{"formula": "amorphous GeSe2", "case": "one H2 molecule, at one cell's lowest site, centred 3.24 Å from the nearest atom of the undisturbed glass, closest contact H to Se 3.01 Å, at rest", "xc": "r2SCAN+rVV10", "remark": "a learned potential made the glass", "sum of the net Bader charges of the molecule's atoms [e]": -0.02, "molecular bond length d [Å]": 0.749, "max. atomic displ. (host atoms) [Å]": 0.06, "glass strain energy [eV]": 0.00}
{"formula": "TiSi2O6 (amorphous)", "case": "one HCl molecule, at rest in the lowest-energy site of one cell, centered 2.96 Å from the nearest atom of the pristine glass, shortest contact H–O 1.66 Å", "xc": "r2SCAN+rVV10", "remark": "a learned potential made the glass; for the intact gas, which may also react with the glass", "sum of the net Bader charges of the molecule's atoms [e]": -0.03, "molecular bond length d [Å]": 1.326, "max. atomic displ. (host atoms) [Å]": 0.23, "glass strain energy [eV]": 0.09}
{"formula": "amorphous Si30B8O72 (borosilicate glass, 4 B : 15 Si)", "case": "one triplet O2 molecule, at rest in the lowest-energy site of one cell, centered 3.22 Å from the nearest atom of the pristine glass, shortest contact O–B 3.16 Å", "xc": "r2SCAN+rVV10", "remark": "the glass is a bond-switching model; the search can miss sites where the gas takes an electron or reacts", "sum of the net Bader charges of the molecule's atoms [e]": 0.00, "proportion of the isolated molecule's spin that remains localised on it": 1, "molecular bond length d [Å]": 1.225, "max. atomic displ. (host atoms) [Å]": 0.02, "glass strain energy [eV]": 0.00}
{"formula": "SnO2 (amorphous)", "case": "one H2 molecule, at one cell's bottleneck, in a ring of 4 Sn and 4 O atoms, centred 1.63 Å from the nearest atom of the undisturbed glass, closest contact H to O 1.95 Å, at the transition state", "xc": "r2SCAN+rVV10", "remark": "a learned potential made the glass; for the intact gas, which may also react with the glass; a lower path may be missing", "sum of the net Bader charges of the molecule's atoms [e]": -0.01, "molecular bond length d [Å]": 0.743, "max. atomic displ. (host atoms) [Å]": 0.92, "glass strain energy [eV]": 1.03}